| formula | space group | functional | result |
|---|---|---|---|
| Nb3Cu2 | I4/mmm | r²SCAN | density 8.61 g/cm³; signed distance to the hull of all other phases (positive above) 49 meV atom⁻¹; atomisation energy per atom 5.36 eV atom⁻¹; DOS at the Fermi level 0.60 per eV per atom |
| NaLiS | P4/nmm | r²SCAN | heat of formation -1.40 eV atom⁻¹ |